AuCu₂Sn₄ intermetallic (R-3m, no. 166) by PET-OMat-S (machine-learned potential) => min. optical phonon freq. at Γ (imag. as negative) 45.02 cm⁻¹
PbSnSb₂O₈ (C2/m, no. 12) by rSCAN (remark: doubtful: it includes the strain energy of another functional's geometry) => formation energy -1.5 eV per atom
Heusler HfCo₂Sn by rSCAN => DOS within ~0.2 eV of EF 0.181 states/eV per atom, average Fermi velocity 5.462 10⁵ m/s, degree of spin polarisation around EF 99.52 %, largest single-site spin moment (m_max) 1.182 Bohr magnetons
lead tin selenide Pb₃Sn₂Se₅ (I4/mmm, no. 139), +0.5% (001) biaxial strain by vdW-DF2 => E(ε) − E(0) 0.486 meV per atom, average in-plane stress (σxx + σyy)/2 (tensile > 0) 0.505 GPa